DFT results

| crystal | case | method | remark | result |
|---|---|---|---|---|
| gaseous CdH2 | name: cadmium dihydride | CCSD(T)//ωB97X-D3(BJ) | not checked against measurements; the ion is at best metastable | electron affinity (adiabatic) -0.20 eV; anion vertical electron detachment energy (VEDE) 0.26 eV |
| gaseous Cu(OAc)2 | name: bis(acetato)copper | B2GP-PLYP-D3(BJ)//ωB97X-D3(BJ) | not checked against measurements; the double hybrid and the other functionals disagree | adiabatic electron affinity (AEA) for forming the rearranged anion 3.15 eV; VDE of the anion after isomerisation 4.67 eV |
| gaseous VBr | name: vanadium monobromide | ωB97M-V//ωB97X-D3(BJ) | not checked against measurements; a ground state's spin is unsure | electron affinity (adiabatic) 1.22 eV; anion vertical electron detachment energy (VEDE) 1.27 eV |
| gaseous BH(SMe) | name: hydrido(methanethiolato)boron | ωB97M-V//ωB97X-D3(BJ) | not checked against measurements | electron affinity (adiabatic) 0.71 eV |